DFT results

formula	symmetry	functional	theoretical band gap [eV]
rhombohedral CaVO2	R-3m, No. 166	HSE	3.3